DFT results

- K8Ni2Mo3O16 (C2): DFT (r2SCAN) cell volume per atom 19.3 Å^3/atom
- TlPdBr3 (Pbam): r²SCAN+rVV10 largest local moment 0.66 μ_B, magnetization 0.00 T, min(E_non-FM) − EFM -42.1 meV per magnetic atom
- Ca2GaTaO6 (R-3): hybrid DFT (HSE06) formation energy from the elements -2.85 eV atom⁻¹
- NiMn2WO6 (R3): r²SCAN+U largest local moment 4.15 μ_B, magnetization 0.00 T, min(E_non-FM) − EFM -29 meV per magnetic atom
- YPdSb (P63mc): DFT (PBE) cell volume per atom 23.7 Å^3/atom
- Rb2PtF4 (I4/mmm): DFT (PBE) cell volume per atom 22.8 Å^3/atom
- GaSnPN4 (I-4): DFT (r2SCAN) net magnetic moment μ 0.00 Bohr magnetons per atom
- Ni, spin-unpolarized: DFT (r2SCAN) modulus of rigidity (G) 78 GPa, Young's modulus (Y) 211 GPa; vs experiment: Ni (Fm-3m): shear modulus = 80 GPa, Young's modulus = 214 GPa (cold drawn)